First-principles data

Formula  Space group  Case  Theory  Remark  Result
GaAl3Sb2As2  Pm  +2% uniaxial strain along [010], other dimensions held  PET-OMat-S (machine-learned potential)  -  strain energy Es 3.140 meV per atom; σ_uniaxial (tensile > 0) 1.857 GPa
Co3NiSi8  R-3m  -3% uniaxial strain along [1-100]  GFN1-xTB (tight binding)  -  strain energy Es 4.878 meV per atom; σ_uniaxial (tensile > 0) -3.737 GPa
CdZnSSe  No. 25  (100)-plane biaxial strain: +2.25%, cell clamped out of plane  MACE-MPA-0 (machine-learned potential)  -  strain energy Es 9.365 meV per atom; avg. in-plane stress (+ = tension) 2.556 GPa
SnSiGe2  No. 122  +1% axial strain in the [001] direction  GGA-PBE  -  strain energy Es 0.580 meV per atom; σ_uniaxial (tensile > 0) 0.777 GPa
vacancy-ordered double perovskite Cs2PtCl6  -  -0.5% axial strain in the [111] direction  PET-MAD-S 1.6 (machine-learned potential)  -  strain energy Es 0.058 meV per atom; σ_uniaxial (tensile > 0) -0.108 GPa
Ni2CuAl3  Pm  -0.75% biaxial strain in the (100) plane  EAM (force field)  doubtful: it relaxed to a cell whose proportions differ from the given one's by over 8%  strain energy Es 0.621 meV per atom; avg. in-plane stress (+ = tension) -0.920 GPa
willemite-II Si3N4  No. 220  +2% axial strain in the [001] direction  GFN1-xTB (tight binding)  -  strain energy Es 2.548 meV per atom; σ_uniaxial (tensile > 0) 3.974 GPa
InAl2N3  No. 8  ε_biax = +1.2% in the (010) plane  MACE-MPA-0 (machine-learned potential)  -  strain energy Es 3.567 meV per atom; avg. in-plane stress (+ = tension) 3.969 GPa